- the reaction Rh(cyclo[C(CH2)CHCHCHCH])* → Rh* + cyclo[C(CH2)CHCHCHCH]* on Rh(111): harmonic transition-state theory on optB88-vdW//rev-vdW-DF2 (remark: the same calculation in rev-vdW-DF2 missed its lab check on barriers; an adsorbate's ring lies on the surface, and has nearly left its metal; the saddle has no imaginary mode on a rigid slab) log10 of the forward rate constant in s⁻¹ (200 °C) 8.9, log10 of the forward rate constant in s⁻¹ (300 °C) 9.6, log10 of the forward rate constant in s⁻¹ (400 °C) 10.1
- reaction Ru(CH2CHCHCH2)(PhEt)* → Ru(CH2CHCHCH)(PhEt)* + H* on Ru(10-11), PhEt: ethylbenzene: harmonic transition-state theory on optB88-vdW//rev-vdW-DF2 (remark: the same calculation in rev-vdW-DF2 missed its lab check on barriers; an adsorbate's ring lies on the surface, and has nearly left its metal) log10 of the forward rate constant in s⁻¹ (200 °C) 9.9, log10 of the forward rate constant in s⁻¹ (300 °C) 10.5, log10 of the forward rate constant in s⁻¹ (400 °C) 10.9
- conversion of adsorbed CCHCHCHCC and adsorbed oxygen into adsorbed CCCHCHCC and adsorbed OH on Ir(100): harmonic transition-state theory on rev-vdW-DF2 (remark: this method missed its lab check on barriers) log10 of the forward rate constant in s⁻¹ (200 °C, per site at unit coverages) -2.3, log10 of the forward rate constant in s⁻¹ (300 °C, per site at unit coverages) 0.5, log10 of the forward rate constant in s⁻¹ (400 °C, per site at unit coverages) 2.5, log10 of the backward rate constant in s⁻¹ (300 °C, per site at unit coverages) -2.6